Simulation summary

According to DFT (r2SCAN), Ba3Pd3Sn2 in Pnma has a states at the Fermi level per eV per atom of its element (Ba 5d) of 0.50, a states at the Fermi level per eV per atom of its element (Pd 4d) of 0.16, a states at the Fermi level per eV per atom of its element (Sn 5s) of 0.026 and a states at the Fermi level per eV per atom of its element (Sn 5p) of 0.52.
At the DFT (r2SCAN) level, hexagonal Rh$_{2}$Ta$_{9}$S$_{6}$ in P$\bar{6}$2m shows a mean interband ε2 from 800 to 2500 nm of 26.